Computed values

## Be₅Fe (F-43m), ferromagnetic
HSE results
calculated bandgap energy: 0.0 eV

## AgIn₅ (Cmmm), biaxial ε_∥ = -0.8%, (100) plane
vdW-DF-cx results
N(E) within ~0.2 eV of E_F: 0.432 states/eV per atom

## CdBiP (C2)
LAK results
remark: doubtful: so small a gap may close between the k-points
calculated bandgap energy: 0.1 eV

## Pb4CdSe2Te3 (R3m)
GGA-PBEsol results
calculated lowest direct bandgap: 0.756 eV

## CaLa2O4 (Fd-3m)
r²SCAN results
m_e*: 0.89 mₑ

## Cs₄IrS₄ (C2/m)
HLE17 results
remark: not the ground state
maximum spin magnetic moment on a single atom: 1.437 Bohr magnetons

## ordered PdCoSi₀.₇₅Ge₀.₂₅ (Pm)
GGA-PBEsol results
volume per atom: 12 Å3/atom

## NbNO5 (P4/nmm)
r²SCAN results
volume per atom: 11 Å3/atom

## BaLi₂SiS₃Se (P1)
WC results
remark: doubtful: it includes the strain energy of another functional's geometry
ΔH_f: -1.4 eV atom⁻¹

## MgBeZn₂O₄ (I-42m)
HSE results
volume per atom: 10 Å3/atom

## Pt3FeNi4 (Pmm2)
HSE results
magnetic moment per atom: 1.0 μB/atom

## Y₃LuS₄Te₂ (P-1), P-1 chemical order, 43% hetero-pairs
HSE results
remark: doubtful: it includes the strain energy of another functional's geometry
total energy with respect to the C2-ordered phase: 0.430 meV/atom

## C₁₇H₁₃F₃O₅S (P-1)
rVV10 results
calculated bandgap energy: 1.6 eV

## ordered Cs₀.₅K₀.₅GeSb (P3m1), in the CsKGe₂As₂ lattice
SCAN0 results
calculated lowest direct bandgap: 2.182 eV
median photon energy hν for optical transitions: 4.719 eV

## Rb₂Ag₂HfS₄ (C222)
GGA-PBEsol results
m_e*: 0.35 mₑ

## Rb₃AgH₄ (Imm2)
r²SCAN results
ΔH_f: -0.1 eV atom⁻¹